DFT results

We ran PBEsol on SnMg2O4 (space group Cmc2_1) and found that its formation enthalpy is -2.31 eV/atom.
We ran r2SCAN on LaSc3As4Se4 (space group Pm) and found that its formation enthalpy is -1.44 eV/atom.
We ran LDA on InZnCo2Ir2Hf2 (space group P-4m2) (remark: doubtful: it relaxed to a cell whose proportions differ from the given one's by over 8%) and found that its formation enthalpy is -0.51 eV/atom.
When Pb4PdPtBa2 (space group Amm2) is calculated with PBEsol, the formation enthalpy is -0.57 eV/atom.
When NbNO2F6 (space group C2/m) is calculated with r2SCAN+D3(BJ), the formation enthalpy is -2.24 eV/atom.
We ran PBEsol+D3 on KMg2F5 (space group Immm) (remark: doubtful: it includes the strain energy of another functional's geometry) and found that its formation enthalpy is -3.49 eV/atom.
When Zn3Cd5Se6Te2 (space group R3m) is calculated with r2SCAN, the formation enthalpy is -0.69 eV/atom.
When Cu3Pd2Ni2Fe (space group P4mm) is calculated with PET-OMat-S (machine-learned potential), the formation enthalpy is -0.04 eV/atom.
When MoNbHfS6 (space group R3) is calculated with MACE-MPA-0 (machine-learned potential) (remark: not the ground state; doubtful: it includes the strain energy of another functional's geometry), the formation enthalpy is -1.01 eV/atom.
When ordered In2.5Ga0.5Te4 (space group I-4) is calculated with WC (remark: doubtful: it includes the strain energy of another functional's geometry), the formation enthalpy is -0.22 eV/atom.
When AlLiNb4C2 (space group P-6m2) is calculated with PBEsol, the formation enthalpy is -0.37 eV/atom.
We ran PBEsol on YZnIn (space group C2/m) and found that its formation enthalpy is -0.48 eV/atom.